According to BEEF-vdW, AgAlBaGe$_2$ [I$\bar{4}$m2] has an electronic density of states near the Fermi level (within about 0.2 eV) of 0.422 states/eV per atom. According to SevenNet-l3i5 (machine-learned potential), Al$_4$InSb$_4$P [Cm] has a bulk modulus B of 49 GPa. At the BEEF-vdW level, GaKSi [P6$_3$/mmc] shows a directionally averaged hole effective mass (harmonic mean) of 0.131 m₀, a shear modulus (VRH average) of 24.16 GPa, an E$_{Hill}$ of 57.82 GPa, an elastic stiffness constant C$_{11}$ of 105.3 GPa and an elastic stiffness constant C$_{12}$ of 23.39 GPa. At the CHGNet 0.3.0 (machine-learned potential) level, MoCs$_2$OI$_5$ [I4mm] (remark: not the ground state; without LO-TO splitting) shows a highest phonon wavenumber at q = 0 (without LO–TO splitting) of 921 1/cm.